Simulation summary

Within r2SCAN+rVV10, AlCaIrSr [R3m] is found to have an exfoliation energy per unit area of 41.3 meV/Å^2, an E_exfol/atom of 160 meV per atom, a density of states D(EF) of the free-standing layer of 0.55 per eV per atom, a work function difference ΔΦ between the two faces of the monolayer of 0.23 eV and a layer height h from lowest to highest nucleus of 3.90 Å.
Within HSE, Mg5SSe4 (010) [Immm] (top layer Mg5SSe4, then Mg5SSe4, from the bulk band edges) is found to have an IP of 5.45 eV.
Within r²SCAN, GaLa2Ni4Sb3 (112) [P-4m2] (top layer NiSb, then La2Ni2GaSb) is found to have a specific surface energy of 1.05 J/m^2.
Within r2SCAN with HSE06 band edges, AgCu2AsS4 [I-42m] (remark: only lower bounds) is found to have a p-type Fermi-level pinning energy relative to the valence band maximum of -0.72 eV and an n-type doping limit below the CBM of 0.59 eV.
Within r²SCAN, the (11-21) surface of Ba3Si6O12N2 [P-3] (ending in N over SiO) is found to have an E − E_VBM of occupied surface states of 0.62 eV, an empty surface state depth below EC of 0.40 eV and a tensile surface stress τ averaged over in-plane directions of 1.6 N/m.
Within r2SCAN+rVV10, C6H6BrCuNO4 [P21/c] is found to have a calculated bandgap in the monolayer limit of 1.24 eV.
Interstitial selenium in Cd4MgSe5 [I-4] was studied in r2SCAN+rVV10 with HSE06 band edges, where its 300 K emission peak width (FWHM) for capture of a CBM electron by the +1 charge state equals 0.30 eV.
Within PBE0, a pair made of the nitrogen vacancy and a zirconium-for-aluminum substitution in AlN is found to have an E_bind for (Zr(Al)–V(N))^{+3} formed from Zr(Al)^{+1} + V(N)^{+2} (positive means attraction) of -0.69 eV, an E_bind for (Zr(Al)–V(N))^{+2} formed from Zr(Al)^{+1} + V(N)^{+1} (positive means attraction) of -0.29 eV, an E_bind for (Zr(Al)–V(N))^{+1} formed from Zr(Al)^{+1} + V(N)^{0} (positive means attraction) of 1.27 eV, an E_bind for (Zr(Al)–V(N))^{0} formed from Zr(Al)^{0} + V(N)^{0} (positive means attraction) of 2.58 eV, an E_bind for (Zr(Al)–V(N))^{-1} formed from Zr(Al)^{0} + V(N)^{-1} (positive means attraction) of 3.16 eV and an E_bind for (Zr(Al)–V(N))^{-2} formed from Zr(Al)^{-1} + V(N)^{-1} (positive means attraction) of 3.58 eV.